We ran PBEsol on As1 Au1 Ca2 (Fm-3m) (+3% biaxial strain parallel to (110)) and found that its ρ is 6.159 g/cm³, its average distance from each atom to its closest neighbor is 3.082 angstrom, its d_min(Au–first shell) is 3.091 angstrom, its longest center-to-vertex distance in the Au coordination polyhedron is 3.183 angstrom and its strain perpendicular to the (110) plane is -2.093 %.
We ran revPBE on zirconium monosulfide (P4/nmm) and found that its DOS within ~0.2 eV of E_F is 0.713 states/eV per atom.
When SrCeO3 (P3m1) (-3% biaxial strain in the (0001) plane) is calculated with PBE, the static dielectric constant ε_0 is 22.6.
When As1 Bi1 In1 Sb1 (R3m) is calculated with PBEsol, the volume is 26.9 A^3/atom.
When Cu1 O1 S1 Sr1 (Pm) is calculated with r2SCAN, the DOS within ~0.2 eV of E_F is 0.321 states/eV per atom.
We ran PBE on Br2 In1 K1 (P-3m1) and found that its conduction-band effective mass is 0.41 m0.
We ran PBEsol on PtIn4 (Im-3m) and found that its lowest zone-centre optic mode frequency (negative when imaginary) is -37.15 cm-1.
When La3 N3 O4 Ti2 (I-4m2) (-4.5% biaxial strain parallel to (001), zero out-of-plane strain) is calculated with CHGNet 0.3.0 (machine-learned potential), the E_strained − E_unstrained is 69.70 meV per atom and the half-trace of the in-plane stress tensor (compression negative) is -21.81 GPa.
When silicon diselenide (C2) (-1% biaxial strain parallel to (001)) is calculated with PBEsol, the directionally averaged hole effective mass (harmonic mean) is 1.086 m0, the E_strained − E_unstrained is 1.298 meV per atom and the half-trace of the in-plane stress tensor (compression negative) is -0.579 GPa.
We ran PET-OMat-S (machine-learned potential) on KGaBr3 (R3c) (remark: without LO-TO splitting) and found that its top zone-centre optical mode is 136 cm-1.
When Br3 Cs2 I3 Sn1 (Fmm2) (-2.4% biaxial strain parallel to (100)) is calculated with HSE06@PBE, the calculated bandgap is 1.34 eV. Measurements on unstrained Br3 Cs2 I3 Sn1 (cubic, Fm-3m) find a band gap of 1.43 eV.
We ran PBEsol on Ag4 Au1 Cu1 Sn2 (Amm2) (in the unit cell of Ni4AuCuSn2) and found that its average distance from each atom to its closest neighbor is 2.617 angstrom and its average distance from the Ag site to its 12 nearest neighbors is 2.683 angstrom.
When O6 Re1 W1 (P4/mmm) (at a pressure of 10 GPa) is calculated with vdW-DF-cx, the DOS within ~0.2 eV of E_F is 0.150 states/eV per atom.
We ran PET-MAD-S 1.6 (machine-learned potential) on Cr3 S1 Ti3 (Cm) (+2.4% biaxial strain parallel to (010)) and found that its volume is 14.3 A^3/atom.
We ran PBE on lanthanum nitride (Fm-3m) (in the unit cell of PrN) and found that its single-crystal elastic constant C44 is 60.04 GPa, its isotropic Poisson ratio (VRH) is 0.327, its longitudinal acoustic velocity (polycrystalline average) is 6.146 km/s, its transverse sound velocity v_t of the polycrystalline aggregate is 3.117 km/s and its Debye temperature Θ_D from the average sound velocity is 410.3 K. As measured, unstrained LaN (B1, Fm-3m) has a Debye temperature of 300 K (calorimetric, computed per mole of metal atoms, not per mole of all atoms, low-temperature specific heat).
We ran PBEsol on cubic perovskite lead metastannate (uniaxial strain ∥ [001]: -2%) (remark: doubtful) and found that its directionally averaged hole effective mass (harmonic mean) is 1.367 m0.